Calculated properties

r2SCAN gives a Ga atom (bonded to 4 O; 3.94 Å from the defect) at an O vacancy (charge 0; the missing O was bonded to 2 In and 1 Ga; nearest metals In at 1.7 Å, In at 1.8 Å, Ga at 2.4 Å, Ga at 3.5 Å and In at 3.7 Å) in a-InGaZnO4 obtained at a quenching rate of 270 K ps⁻¹ (remark: such values missed their lab check; a learned potential made the glass; includes a lasting rearrangement of the glass; the sign means little, as η is near 1) a ⁷¹Ga C_Q of -9.5 MHz and an EFG asymmetry parameter η of 0.98.